DFT results

Compound	Space group	System	Functional	Nearest-neighbor Cr-N distance (charge state +3) [Å]	Cr off-site displacement, q = +3 [Å]	Nearest-neighbor Cr-N distance (charge state +2) [Å]	Cr off-site displacement, q = +2 [Å]	Nearest-neighbor Cr-N distance (charge state +1) [Å]	Cr off-site displacement, q = +1 [Å]
monoclinic Al<sub>7</sub>BN<sub>8</sub>	Cm	Cr incorporated on the Al sublattice, ordered-alloy cell, site 4b, N coordination number 4, mean interatomic distance to these N atoms 1.90 Å	r²SCAN	1.69	0.12	1.74	0.12	1.77	0.12